Calculated properties

- near-interface O vacancy in Al<sub>2</sub>O<sub>3</sub>/Al<sub>0.25</sub>Ga<sub>0.75</sub>N(0001), 0.8 Å into the amorphous Al2O3 from interface 1, the Ga face, (0001), of Al0.25Ga0.75N against Al2O3, total charge +2, reaction: H in the O vacancy + H on a nearby anion → the vacancy + H2: HISS (remark: one path at one site in one model; not checked against measurements) E<sub>a</sub> (forward) 1.27 eV, barrier height for the reverse reaction 0.17 eV, energy difference between final and initial states, E<sub>f</sub> − E<sub>i</sub> 1.10 eV
- regular bond between two germanium atoms near the Ge(001)/GeO<sub>2</sub> interface, 1.1 Å into the Ge from interface 1, total charge 0, reaction: Ge-Ge + H2 → Ge-H + H-Ge: HSE06 (remark: one path at one site in one model; the reactants have a lower arrangement; not checked against measurements) E<sub>a</sub> (forward) 2.23 eV, energy difference between final and initial states, E<sub>f</sub> − E<sub>i</sub> 0.60 eV
- regular Zn–O bond near the interface between amorphous InGaZn<sub>4</sub>O<sub>7</sub> and amorphous Al<sub>2</sub>O<sub>3</sub> on top of it, 0.2 Å into the amorphous Al2O3 from interface 1, total charge 0, reaction: Zn-O + H2O → Zn-OH + H-O: RPBE (remark: one path at one site in one model; not checked against measurements) E<sub>a</sub> (forward) 1.50 eV, barrier height for the reverse reaction 1.37 eV, energy difference between final and initial states, E<sub>f</sub> − E<sub>i</sub> 0.14 eV
- near-interface O vacancy in the nitrided SiO<sub>2</sub>/4H-SiC system on the polar (0001) and (000-1) faces, 0.4 Å into the amorphous SiO2 from interface 1, the Si face, (0001), of 4H-SiC against nitrided SiO2, total charge 0, reaction: Si-Si + H2O → Si-OH + H-Si: HISS (remark: one path at one site in one model; may include a change elsewhere in the stack; not checked against measurements) E<sub>a</sub> (forward) 1.07 eV, barrier height for the reverse reaction 2.08 eV, energy difference between final and initial states, E<sub>f</sub> − E<sub>i</sub> -1.02 eV
- an O vacancy near the interface of amorphous Al2O3 on amorphous InGa3Zn2O8, 2.6 Å into the amorphous InGa3Zn2O8 from interface 1, total charge 0, reaction: the O vacancy + H2 → 2 H on its cations: HSE06 (remark: one path at one site in one model; not checked against measurements) E<sub>a</sub> (forward) 1.10 eV, barrier height for the reverse reaction 1.28 eV, energy difference between final and initial states, E<sub>f</sub> − E<sub>i</sub> -0.18 eV
- defect-free O site near the all-amorphous interface of HfO<sub>2</sub> on In<sub>2</sub>O<sub>3</sub>, 6.5 Å into the amorphous In2O3 from interface 1, total charge +1, reaction: O-H → H on another O, sought towards the channel's middle: r²SCAN (remark: one path at one site in one model; may include a change elsewhere in the stack; the reactants have a lower arrangement; not checked against measurements) E<sub>a</sub> (forward) 0.50 eV
- Si_3≡Si• centre near the interface of SiO<sub>2</sub> on Si<sub>0.75</sub>Ge<sub>0.25</sub>(001) strained to Si, 0.8 Å into the Si0.75Ge0.25 from interface 2, total charge 0, reaction: Si• + H2O → Si-OH + H: r²SCAN (remark: one path at one site in one model; the bonds that change differ from those named; the released atom ends up bonded, not free; the reactants have a lower arrangement; not checked against measurements) E<sub>a</sub> (forward) 0.87 eV, energy difference between final and initial states, E<sub>f</sub> − E<sub>i</sub> -0.08 eV
- vacant O site near the boundary between non-crystalline SiO<sub>2</sub> and non-crystalline InGaZnO<sub>4</sub> (model 2), 0.5 Å into the amorphous InGaZnO4 from interface 2, total charge 0, reaction: among the atoms of the O vacancy + H2, a step that breaks In-Si, Zn-O and H-H and forms In-O, In-O, In-O, In-H, Zn-O, Zn-O and Si-H: r²SCAN+rVV10 (remark: one path at one site in one model; a more direct path may be much lower; not checked against measurements) E<sub>a</sub> (forward) 1.18 eV, barrier height for the reverse reaction 2.16 eV
- a Ga dangling bond (backed by three N) near the interface of Al2SiO5 on GaN(0001), 0.9 Å into the GaN from interface 1, the Ga face, (0001), of GaN against Al2SiO5, total charge 0, reaction: Ga• + H2 → Ga-H + H: LC-ωPBE (remark: one path at one site in one model; the released atom ends up bonded, not free; not checked against measurements) E<sub>a</sub> (forward) 0.51 eV
- trivalent Si center back-bonded to two Si atoms and one O atom near the interface of Si(001)/SiO<sub>2</sub>/HfO<sub>2</sub>, 0.5 Å into the Si from interface 4, the lower (001) face of Si against SiO2, total charge 0, reaction: Si• + H2 → Si-H + H: r²SCAN+rVV10 (remark: one path at one site in one model; the released atom ends up bonded, not free; the same calculation in HSE06 missed its lab check) E<sub>a</sub> (forward) 1.02 eV
- Si DB (back bonds: 2 Ge, 1 O) near the HfO<sub>2</sub>/SiO<sub>2</sub>/Si<sub>0.75</sub>Ge<sub>0.25</sub>(001) interface (Si<sub>0.75</sub>Ge<sub>0.25</sub> pseudomorphic to Si), 0.4 Å into the Si0.75Ge0.25 from interface 4, the lower (001) face of Si0.75Ge0.25 against SiO2, total charge -1, reaction: Si-H + H in a bond of the channel → bare Si + H2: r²SCAN (remark: one path at one site in one model; the bonds that change differ from those named; an end point may not be fully relaxed; the same calculation in HSE06 missed its lab check) E<sub>a</sub> (forward) 1.43 eV
- Si2=N• dangling bond near the Si<sub>3</sub>N<sub>4</sub>/polar GaN interfaces, 2.4 Å into the amorphous Si3N4 from interface 2, the N face, (000-1), of GaN against Si3N4, total charge 0, reaction: N• + H2 → N-H + H: r²SCAN+rVV10 (remark: one path at one site in one model; the released atom ends up bonded, not free; not checked against measurements) E<sub>a</sub> (forward) 0.90 eV